At the DD-PBE0 on HSE06 geometries level, an Au–Mn defect pair (Au$_{Si}$–Mn$_{i}$) in Si (charge +1, spin 3/2, about C3v symmetry, nucleus: Si with 3 Si at 2.35 to 2.37 Å, 1 Au at 2.50 Å and 1 Mn at 2.72 Å, 2.72 Å from the atom with the most spin, mean of 3 alike) (remark: may be spin-contaminated; sensitive to the k-mesh; the isotropic part lacks core polarization) shows an isotropic ²⁹Si hyperfine coupling a of 19.6 MHz and an axial ²⁹Si hyperfine coupling b (A∥ = a + 2b) of 6.62 MHz.
According to DD-PBE0 on HSE06 geometries, a Si–Ti defect pair (Si$_{C}$–Ti$_{Si}$) in 4H-SiC (4H polytype, charge +3, spin 1/2, on the quasi-cubic site of C and the quasi-cubic site of Si, about Cs symmetry, nucleus: Si with 3 C at 1.78 to 1.88 Å and 1 Ti at 2.25 Å, 2.25 Å from the atom with the most spin) (remark: the ground state is unsure; the isotropic part lacks core polarization) has an isotropic ²⁹Si hyperfine coupling a of 16.1 MHz and an axial ²⁹Si hyperfine coupling b (A∥ = a + 2b) of 2.87 MHz.